First-principles data

1. MoP in P-6m2, +1.2% biaxial strain in the (0001) plane: DFT (r2SCAN) density of states within about 0.2 eV of the Fermi level 0.388 states/eV per atom, mean Fermi velocity 6.234 10⁵ m/s
2. rock-salt TiN in Fm-3m, -1.5% biaxial strain in the (001) plane: revPBE lowest optical phonon at the zone centre (negative if imaginary) 465.2 cm⁻¹